DFT results

Within PW91, TiVO4 (No. 8) is found to have a net magnetic moment μ of 0.2 μB/atom.